r²SCAN+SOC gives La2Au (Pnma) (r2SCAN structure, axes b < a < c) a ballistic conductance per area (across the (111) plane) of 0.371 ×10¹⁵ S/m².

HSE06 hybrid DFT predicts that CaNi2Si (P63/mmc) (remark: not checked against measurements) has a ballistic conductance per area (across the (0001) plane) of 0.352 ×10¹⁵ S/m², a ballistic conductance per area (across the (10-10) plane) of 0.868 ×10¹⁵ S/m², a ballistic conductance per area (across the (11-20) plane) of 0.859 ×10¹⁵ S/m², a ballistic conductance per area (across the (10-11) plane) of 0.829 ×10¹⁵ S/m² and a ballistic conductance per area (mean over all planes) of 0.725 ×10¹⁵ S/m².

r²SCAN+SOC predicts that Hf5ZnSb3 (P63/mcm) (r2SCAN structure) has a ballistic conductance per area (across the (0001) plane) of 0.231 ×10¹⁵ S/m², a ballistic conductance per area (across the (10-10) plane) of 0.209 ×10¹⁵ S/m², a ballistic conductance per area (across the (11-20) plane) of 0.209 ×10¹⁵ S/m² and a ballistic conductance per area (across the (10-11) plane) of 0.241 ×10¹⁵ S/m².

r2SCAN meta-GGA gives Ru3Al2B2 (Cmmm) (r2SCAN structure, axes c < a < b) a ballistic conductance per area (across the (001) plane) of 0.577 ×10¹⁵ S/m², a ballistic conductance per area (across the (100) plane) of 0.564 ×10¹⁵ S/m², a ballistic conductance per area (across the (010) plane) of 0.362 ×10¹⁵ S/m², a ballistic conductance per area (across the (110) plane) of 0.557 ×10¹⁵ S/m², a ballistic conductance per area (across the (101) plane) of 0.556 ×10¹⁵ S/m² and a ballistic conductance per area (across the (011) plane) of 0.576 ×10¹⁵ S/m².

r2SCAN meta-GGA gives LaMg2Ni (Cmcm) (r2SCAN structure, axes a < c < b) a ballistic conductance per area (across the (001) plane) of 0.356 ×10¹⁵ S/m², a ballistic conductance per area (across the (100) plane) of 0.490 ×10¹⁵ S/m², a ballistic conductance per area (across the (010) plane) of 0.251 ×10¹⁵ S/m², a ballistic conductance per area (across the (110) plane) of 0.464 ×10¹⁵ S/m², a ballistic conductance per area (across the (101) plane) of 0.468 ×10¹⁵ S/m² and a ballistic conductance per area (across the (011) plane) of 0.327 ×10¹⁵ S/m².

r2SCAN meta-GGA gives ThCr2Si2-type SrRh2As2 (r2SCAN structure) a ballistic conductance per area (across the (001) plane) of 0.445 ×10¹⁵ S/m², a ballistic conductance per area (across the (100) plane) of 0.498 ×10¹⁵ S/m², a ballistic conductance per area (across the (110) plane) of 0.528 ×10¹⁵ S/m², a ballistic conductance per area (across the (101) plane) of 0.504 ×10¹⁵ S/m² and a ballistic conductance per area (across the (111) plane) of 0.530 ×10¹⁵ S/m².

LAK predicts that ScIrGe (Pnma) (r2SCAN structure, axes b < a < c) has a ballistic conductance per area (across the (001) plane) of 0.153 ×10¹⁵ S/m², a ballistic conductance per area (across the (100) plane) of 0.116 ×10¹⁵ S/m², a ballistic conductance per area (across the (010) plane) of 0.152 ×10¹⁵ S/m², a ballistic conductance per area (across the (110) plane) of 0.142 ×10¹⁵ S/m², a ballistic conductance per area (across the (101) plane) of 0.142 ×10¹⁵ S/m² and a ballistic conductance per area (across the (011) plane) of 0.162 ×10¹⁵ S/m².

r2SCAN meta-GGA predicts that MgRh6P4 (P-6m2) (r2SCAN structure) has a ballistic conductance per area (across the (0001) plane) of 0.311 ×10¹⁵ S/m², a ballistic conductance per area (across the (10-10) plane) of 0.306 ×10¹⁵ S/m², a ballistic conductance per area (across the (11-20) plane) of 0.311 ×10¹⁵ S/m² and a ballistic conductance per area (across the (10-11) plane) of 0.319 ×10¹⁵ S/m².